Calculated properties

1. intermediate of the aqueous Si(OH)₃-N(CH₃)SiH₃ + HF₂⁻ reaction (Si–N cleavage, SiCN cluster model), 3 further explicit waters, etchant at 1 mol/L, associative path; at this point: adduct: B3LYP-D4/C-PCM Si-N distance (bond to the leaving group) 2.013 Å, Si-F distance (new bond) 1.710 Å, angle between the new bond and the bond to the leaving group 175 degrees
2. the second intermediate in the aqueous cleavage of the Si-N bond of SiF3-NHSiH3 (a cluster model of silicon nitride) by acid hydrolysis with H3O⁺, 2 further explicit waters, etchant at 1 mol/L, associative path; at this point: adduct: B3LYP-D4/C-PCM Si-N distance (bond to the leaving group) 1.944 Å, Si-O distance (new bond) 1.689 Å, angle between the new bond and the bond to the leaving group 89 degrees
3. INT3 of NH₃-assisted hydrolysis of the Si-N bond in the Si₃N₄ cluster model Si(NH₂)₂F-N(SiH₃)₂ in aqueous solution, 3 further explicit waters, etchant at 1 mol/L, associative path; at this point: adduct: B3LYP-D4/C-PCM Si-N distance (bond to the leaving group) 1.765 Å, Si-O distance (new bond) 1.669 Å, angle between the new bond and the bond to the leaving group 114 degrees
4. second intermediate in the aqueous cleavage of the Si-N bond of Si(OSiH3)2(NH2)-NHSiH3 (a cluster model of silicon oxynitride) by H3PO4 with H3O⁺, 3 further explicit waters, etchant at 1 mol/L, its parts already together, associative path; at this point: adduct: B3LYP-D4/C-PCM Si-N distance (bond to the leaving group) 1.981 Å
5. first intermediate in the aqueous cleavage of the Si-N bond of Si(NHSiH3)F2-NHSiH3 (a cluster model of silicon nitride) by F⁻ with NH4⁺, 3 further explicit waters, etchant at 1 mol/L, its parts already together, associative path; at this point: adduct: B3LYP-D4/C-PCM Si-N distance (bond to the leaving group) 1.742 Å
6. second transition state of water-phase Si-N scission in the silicon nitride model Si(OH)₃-NH₂ by F⁻, 6 further explicit waters, etchant at 1 mol/L, associative path; at this point: Si-N breaks: B3LYP-D4/C-PCM Si-N distance (bond to the leaving group) 2.314 Å, magnitude of the imaginary frequency 158 cm-1
7. second intermediate in the aqueous cleavage of the Si-N bond of Si(NH2)F2-N(SiH3)2 (a cluster model of silicon nitride) by HF with H3PO4, 3 further explicit waters, etchant at 1 mol/L, its parts already together, associative path; at this point: adduct: B3LYP-D4/C-PCM (remark: a structure keeps a stray imaginary mode) Si-N distance (bond to the leaving group) 1.843 Å, Si-O distance (new bond) 1.879 Å, angle between the new bond and the bond to the leaving group 93 degrees
8. initial TS of acidic hydrolytic cleavage of the Si–N bond in SiF₃–NHSi(OH)₃ (silicon nitride cluster model) by H₃O⁺ in aqueous solution, 3 further explicit waters, etchant at 1 mol/L, associative path; at this point: Si-O forms: B3LYP-D4/C-PCM Si-N distance (bond to the leaving group) 1.691 Å, magnitude of the imaginary frequency 135 cm-1, Si-O distance (forming bond) 2.211 Å, angle between the forming bond and the bond to the leaving group 83 degrees